Crystal  Symmetry  Case  Method  Remark  Substitution energy E$_{sub}$ [eV]
Pd$_2$Si  P31m  tungsten-on-silicon substitution (site 2 of 2), substitution level 1/9  HSE06  -  3.55
cubic BaSnO3  Pm-3m  Ru substituting for Sn, 1 in 8  LDA  doubtful: it includes the strain energy of another functional's geometry  2.51
SrSnO$_3$  Imma  titanium-on-strontium substitution, substitution level 1/8  PBEsol  -  2.57
ordered SrSe$_{0.8}$Te$_{0.2}$  I4/m  arsenic-on-selenium substitution, substitution level 1/16  r2SCAN+D4  -  3.11
MgB$_4$  Pnma  bromine-on-boron substitution (5-fold site), substitution level 1/32  r2SCAN  -  5.42
Pd$_5$Zn$_2$Si  Pbam  copper-on-zinc substitution, substitution level 1/8  r2SCAN  -  0.88
TaFePd$_{14}$  P4/mmm  indium-on-palladium substitution (site 4 of 5), substitution level 1/28  MS-PBEl  doubtful: it includes the strain energy of another functional's geometry  -0.52
VSi$_2$  P3$_2$12  zirconium-on-vanadium substitution, substitution level 1/9  r2SCAN  -  0.70
Sc$_6$InAl$_5$  C2/m  cadmium-on-aluminum substitution (site 3 of 3), substitution level 1/10  SCAN  doubtful: it includes the strain energy of another functional's geometry  0.12
SrSc$_2$O$_4$  Cmcm  lanthanum-on-strontium substitution, substitution level 1/6  MACE-MPA-0 (machine-learned potential)  -  -1.16
BaNi2Cu3  Cmcm  Pd substituting for Ni, 1 in 8  HSE06  doubtful: it includes the strain energy of another functional's geometry  -0.96
SnGeSSe$_3$  P$\bar{1}$  tellurium-on-selenium substitution (site 1 of 3), substitution level 1/12  LDA  doubtful: it includes the strain energy of another functional's geometry  0.35
Mg$_2$SiO$_4$  Cmc2$_1$  scandium-on-magnesium substitution (4-fold site), substitution level 1/12  r2SCAN  doubtful  0.86
Mg2GeO4  Fd-3m  Si substituting for Ge, 1 in 8  PET-OMat-S (machine-learned potential)  -  -2.92
CaIrO3-type MgGeO$_3$  -  lead-on-germanium substitution, substitution level 1/6  vdW-DF-C09  doubtful: it includes the strain energy of another functional's geometry  3.66
NiAs-type TiSe  P6$_3$/mmc  iridium-on-titanium substitution, substitution level 1/18  PET-OMat-S (machine-learned potential)  -  2.92